Computed values

LDA predicts that ZrAu2 [No. 139] has a density of states within about 0.2 eV of the Fermi level of 0.552 states/eV per atom and a mean Fermi velocity of 2.517 10⁵ m/s.
r²SCAN gives Pt2Pd4Ge2Si [No. 6] a density of states within about 0.2 eV of the Fermi level of 0.206 states/eV per atom.
GGA-PBEsol gives HfNb2CN2 [No. 44] (uniaxially strained by +2.4% along [010]) a density of states within about 0.2 eV of the Fermi level of 0.335 states/eV per atom, an energy relative to the unstrained cell of 11.36 meV/atom and a uniaxial stress, positive in tension of 13.64 GPa.
vdW-DF2 predicts that MgCu3O4 [No. 215] has a density of states within about 0.2 eV of the Fermi level of 1.091 states/eV per atom and a largest spin moment on one atom of 0.002 μB.
LDA gives hcp Re (biaxial ε∥ = +2%, (11-20) plane) a density of states within about 0.2 eV of the Fermi level of 0.830 states/eV per atom.
PW91 gives Cs2SnSiO4 [No. 164] a density of states within about 0.2 eV of the Fermi level of 0.391 states/eV per atom.
GGA-PBE predicts that ZrVC2 [No. 166] has a density of states within about 0.2 eV of the Fermi level of 0.461 states/eV per atom and a mean Fermi velocity of 3.887 10⁵ m/s.
r²SCAN predicts that LaB6 [No. 221] (uniaxial ε_[001] = +1.5%, ε⊥ = 0) has a density of states within about 0.2 eV of the Fermi level of 0.126 states/eV per atom, an energy relative to the unstrained cell of 3.358 meV/atom and a uniaxial stress, positive in tension of 7.098 GPa.
LDA gives HFeO2 [No. 63] a density of states within about 0.2 eV of the Fermi level of 0.660 states/eV per atom, a spin polarisation near the Fermi level of -96.78 % and a largest spin moment on one atom of 0.854 μB. When HFeO2 (α (goethite), Pnma) is measured, the ordered moment is 4 μB (for Fe).
r²SCAN gives LaNi3Pb2 [P6/mmm] (at 4.5 GPa) a density of states within about 0.2 eV of the Fermi level of 0.991 states/eV per atom.
GGA-PBEsol gives RuPt [No. 166] (biaxial ε∥ = +1%, (0001) plane) a density of states within about 0.2 eV of the Fermi level of 1.373 states/eV per atom, a mean Fermi velocity of 4.498 10⁵ m/s, an energy relative to the unstrained cell of 5.172 meV/atom and a mean in-plane stress, positive in tension of 6.144 GPa.
LDA predicts that Ga2Al3N4As [No. 160] (remark: doubtful) has a density of states within about 0.2 eV of the Fermi level of 0.122 states/eV per atom.
GGA-PBE predicts that Sn2PbSi5 [No. 35] (biaxial ε∥ = +2%, (001) plane) has a density of states within about 0.2 eV of the Fermi level of 0.071 states/eV per atom.
GGA-PBE gives RhAgCd2 [No. 225] a density of states within about 0.2 eV of the Fermi level of 0.474 states/eV per atom, a mean Fermi velocity of 7.015 10⁵ m/s, a Drude plasma energy (mean over directions) of 6.330 eV and a resistivity times mean free path, ρλ (mean over directions) of 9.837 10⁻¹⁶ Ω m².
RPBE gives CuAl [No. 221] a density of states within about 0.2 eV of the Fermi level of 0.368 states/eV per atom and a mean Fermi velocity of 8.230 10⁵ m/s.
GGA-PBE gives MnFe4 [No. 139] (biaxial ε∥ = -1%, (001) plane) (remark: doubtful) a density of states within about 0.2 eV of the Fermi level of 0.916 states/eV per atom, a spin polarisation near the Fermi level of 10.41 %, a largest spin moment on one atom of 2.323 μB, an energy relative to the unstrained cell of 2.164 meV/atom and a mean in-plane stress, positive in tension of -3.737 GPa.